DFT results

According to r2SCAN with HSE06's shift, amorphous Zr50Ti36La14 oxide (remark: a learned potential made the glass) has a calculated Tauc gap of 4.46 eV and an index of refraction at 633 nm of 2.226.
At the r2SCAN with HSE06's shift level, amorphous Ta–Bi–O (18.8 at.% Ta, 13.6 at.% Bi and 67.5 at.% O) (remark: a learned potential made the glass) shows a calculated Tauc gap of 4.07 eV and an index of refraction at 633 nm of 2.254.
At the r2SCAN with HSE06's shift level, amorphous SnGeSe (atomic ratio Sn:Ge:Se = 9:5:86) (remark: a learned potential made the glass; this method failed a lab check: Tauc gap, between like materials) shows a calculated Tauc gap of 1.39 eV.
According to r2SCAN with HSE06's shift, amorphous Si–P–O (22.6 at.% Si, 9.2 at.% P and 68.2 at.% O) (remark: a learned potential made the glass) has a calculated Tauc gap of 7.48 eV and an index of refraction at 633 nm of 1.493.
At the r2SCAN with HSE06's shift level, amorphous SiSbTeS (atomic ratio Si:Sb:Te:S = 7:60:17:16) (remark: a learned potential made the glass; this method failed a lab check: Tauc gap, between like materials) shows a calculated Tauc gap of 0.382 eV.
According to r2SCAN with HSE06's shift, amorphous Si50K30P11Na9 oxide (remark: a learned potential made the glass) has a calculated Tauc gap of 6.03 eV and an index of refraction at 633 nm of 1.488.
At the r2SCAN with HSE06's shift level, amorphous Bi–Ti–Nb–O (25.2 at.% Bi, 9.3 at.% Ti, 2.6 at.% Nb and 62.9 at.% O) (remark: a learned potential made the glass) shows a calculated Tauc gap of 3.51 eV and an index of refraction at 633 nm of 2.343.